Calculated properties

BaSc2O(BO3)2 (space group R32) by DFT (r2SCAN) => electrons per atom (filled shells, O 2p) 5.0, band centre from the valence band top (filled shells, O 2p) -2.23 eV
Ga₂Fe₅Mn₅ (space group C2/m, no. 12) by DFT (r2SCAN) => electrons per atom (filled shells, Mn 3d) 5.7, band centre from the Fermi level (filled shells, Mn 3d) -2.79 eV, electrons per atom (filled shells, Fe 3d) 6.8, band centre from the Fermi level (filled shells, Fe 3d) -2.58 eV, electrons per atom (filled shells, Ga 4s) 1.3, band centre from the Fermi level (filled shells, Ga 4s) -7.36 eV
AcYK₂Se₄ (space group P2/m, no. 10) by r²SCAN+rVV10 => electrons per atom (filled shells, K 3p) 6.0, band centre from the valence band top (filled shells, K 3p) -12.93 eV, electrons per atom (filled shells, Y 4d) 1.7, electrons per atom (filled shells, Ac 6d) 1.8, electrons per atom (filled shells, Ac 5f) 0.5, band centre from the valence band top (filled shells, Ac 5f) -1.92 eV
Au₂Pd₂Ti (space group P2₁/m, no. 11) by DFT (r2SCAN) => electrons per atom (filled shells, Ti 3d) 2.7, band centre from the Fermi level (filled shells, Ti 3d) -2.23 eV, electrons per atom (filled shells, Pd 4d) 9.3, band centre from the Fermi level (filled shells, Pd 4d) -2.91 eV, electrons per atom (filled shells, Au 5d) 9.6, band centre from the Fermi level (filled shells, Au 5d) -4.79 eV
NiLa₂Ba₂Te₂O₁₂ (space group R3̄, no. 148) by r²SCAN+U => electrons per atom (filled shells, Ni 3d) 8.2, band centre from the valence band top (filled shells, Ni 3d) -2.44 eV, electrons per atom (filled shells, Te 5s) 0.7, band centre from the valence band top (filled shells, Te 5s) -8.78 eV, electrons per atom (filled shells, Te 5p) 1.2, band centre from the valence band top (filled shells, Te 5p) -4.87 eV
RuNi₅Ti₆ (space group C2/m, no. 12) by DFT (r2SCAN) => electrons per atom (filled shells, Ti 3d) 2.9, band centre from the Fermi level (filled shells, Ti 3d) -2.26 eV, electrons per atom (filled shells, Ni 3d) 8.8, band centre from the Fermi level (filled shells, Ni 3d) -2.55 eV, electrons per atom (filled shells, Ru 4d) 7.4, band centre from the Fermi level (filled shells, Ru 4d) -3.03 eV
ScPtAgO₄ (space group Imma, no. 74) by DFT (r2SCAN) => electrons per atom (filled shells, Ag 4d) 9.8, band centre from the valence band top (filled shells, Ag 4d) -1.88 eV, electrons per atom (filled shells, Pt 5d) 7.7, band centre from the valence band top (filled shells, Pt 5d) -4.00 eV, electrons per atom (filled shells, Sc 3d) 1.1, band centre from the valence band top (filled shells, Sc 3d) -3.97 eV
Cs2SnICl3 (space group I4mm) by r²SCAN+rVV10 => electrons per atom (filled shells, Cs 5p) 6.0, band centre from the valence band top (filled shells, Cs 5p) -8.67 eV, electrons per atom (filled shells, Sn 5s) 1.9, band centre from the valence band top (filled shells, Sn 5s) -5.63 eV, electrons per atom (filled shells, Sn 5p) 1.5, electrons per atom (filled shells, I 5p) 5.6
ZnY₆Si₂S₁₄ (space group P3, no. 143) by DFT (r2SCAN) => electrons per atom (filled shells, Y 4d) 1.7, electrons per atom (filled shells, Zn 3d) 10, band centre from the valence band top (filled shells, Zn 3d) -6.05 eV, electrons per atom (filled shells, Si 3p) 2.2, electrons per atom (filled shells, S 3p) 4.8, band centre from the valence band top (filled shells, S 3p) -2.22 eV
Al₃MoV₁₂ (space group Pmmm, no. 47) by DFT (r2SCAN) => electrons per atom (filled shells, V 3d) 4.0, band centre from the Fermi level (filled shells, V 3d) -1.44 eV, electrons per atom (filled shells, Mo 4d) 5.5, band centre from the Fermi level (filled shells, Mo 4d) -2.28 eV, electrons per atom (filled shells, Al 3p) 2.6, band centre from the Fermi level (filled shells, Al 3p) -2.63 eV
Rh3Pd2Pt3 (space group C2/m) by DFT (r2SCAN) => electrons per atom (filled shells, Rh 4d) 8.2, band centre from the Fermi level (filled shells, Rh 4d) -2.69 eV, electrons per atom (filled shells, Pd 4d) 9.2, band centre from the Fermi level (filled shells, Pd 4d) -3.07 eV, electrons per atom (filled shells, Pt 5d) 8.9, band centre from the Fermi level (filled shells, Pt 5d) -3.55 eV
C₁₀H₁₈AgN₃O₆ (space group P1̄, no. 2) by r²SCAN+rVV10 => electrons per atom (filled shells, Ag 4d) 9.8, band centre from the valence band top (filled shells, Ag 4d) -2.07 eV, electrons per atom (filled shells, C 2p) 2.7, band centre from the valence band top (filled shells, C 2p) -5.36 eV, electrons per atom (filled shells, O 2p) 4.7, band centre from the valence band top (filled shells, O 2p) -4.26 eV
BiHgSrK (space group F4̄3m, no. 216) by r²SCAN+rVV10 => electrons per atom (filled shells, Bi 6p) 4.7, band centre from the valence band top (filled shells, Bi 6p) -0.95 eV
RhCaGe₂ (space group Cmcm, no. 63) by DFT (r2SCAN) => electrons per atom (filled shells, Rh 4d) 8.5, band centre from the Fermi level (filled shells, Rh 4d) -2.82 eV, electrons per atom (filled shells, Ge 4s) 1.5, band centre from the Fermi level (filled shells, Ge 4s) -8.69 eV, electrons per atom (filled shells, Ge 4p) 2.9, band centre from the Fermi level (filled shells, Ge 4p) -3.18 eV
VTa₂Te₆ (space group C2/m, no. 12) by r²SCAN+rVV10 => electrons per atom (filled shells, Ta 5d) 4.0, band centre from the Fermi level (filled shells, Ta 5d) -2.84 eV, electrons per atom (filled shells, V 3d) 3.9, band centre from the Fermi level (filled shells, V 3d) -1.39 eV, electrons per atom (filled shells, Te 5s) 1.8, band centre from the Fermi level (filled shells, Te 5s) -11.31 eV
Au₉Pd₄Mg₁₁ (space group Cmmm, no. 65) by DFT (r2SCAN) => electrons per atom (filled shells, Pd 4d) 9.6, band centre from the Fermi level (filled shells, Pd 4d) -2.85 eV, electrons per atom (filled shells, Au 5d) 9.8, band centre from the Fermi level (filled shells, Au 5d) -5.00 eV
Ni₅P₂ (space group Ibam, no. 72) by DFT (r2SCAN) => electrons per atom (filled shells, Ni 3d) 8.9, band centre from the Fermi level (filled shells, Ni 3d) -2.34 eV, electrons per atom (filled shells, P 3p) 3.8, band centre from the Fermi level (filled shells, P 3p) -6.06 eV
In₂Nb₁₃ (space group P1̄, no. 2) by DFT (r2SCAN) => electrons per atom (filled shells, Nb 4d) 4.2, band centre from the Fermi level (filled shells, Nb 4d) -1.71 eV, electrons per atom (filled shells, In 5s) 1.0, band centre from the Fermi level (filled shells, In 5s) -6.50 eV, electrons per atom (filled shells, In 5p) 2.3, band centre from the Fermi level (filled shells, In 5p) -2.73 eV
KMn(HCO₂)₃ (space group C2/c, no. 15) by r²SCAN+U => electrons per atom (filled shells, C 2p) 1.9, band centre from the valence band top (filled shells, C 2p) -7.09 eV, electrons per atom (filled shells, O 2p) 4.8, band centre from the valence band top (filled shells, O 2p) -4.22 eV
Al₃CuLa₃Ge₂ (space group P6̄2m, no. 189) by DFT (r2SCAN) => electrons per atom (filled shells, Al 3p) 2.1, band centre from the Fermi level (filled shells, Al 3p) -2.79 eV, electrons per atom (filled shells, Ge 4s) 1.3, band centre from the Fermi level (filled shells, Ge 4s) -8.26 eV, electrons per atom (filled shells, Ge 4p) 2.8, band centre from the Fermi level (filled shells, Ge 4p) -2.19 eV
NbCs₃Se₄ (space group Pnma, no. 62) by r²SCAN+rVV10 => electrons per atom (filled shells, Cs 5p) 6.0, band centre from the valence band top (filled shells, Cs 5p) -7.67 eV, electrons per atom (filled shells, Nb 4d) 3.9, electrons per atom (filled shells, Se 4p) 4.8, band centre from the valence band top (filled shells, Se 4p) -1.19 eV
Ga₅AgRu₄ (space group P4/mmm, no. 123) by DFT (r2SCAN) => electrons per atom (filled shells, Ru 4d) 7.5, band centre from the Fermi level (filled shells, Ru 4d) -2.13 eV, electrons per atom (filled shells, Ag 4d) 9.7, band centre from the Fermi level (filled shells, Ag 4d) -5.80 eV, electrons per atom (filled shells, Ga 4s) 1.0, band centre from the Fermi level (filled shells, Ga 4s) -7.53 eV
β-magnesium chloride (space group P3̄m1, no. 164) by r²SCAN+rVV10 => electrons per atom (filled shells, Cl 3p) 5.7, band centre from the valence band top (filled shells, Cl 3p) -1.53 eV
La2MgMoO6 (space group P21/c) by r²SCAN+U => electrons per atom (filled shells, La 5d) 1.2, band centre from the valence band top (filled shells, La 5d) -3.99 eV, electrons per atom (filled shells, La 4f) 0.2, band centre from the valence band top (filled shells, La 4f) -3.02 eV, electrons per atom (filled shells, Mo 4d) 3.7, band centre from the valence band top (filled shells, Mo 4d) -3.81 eV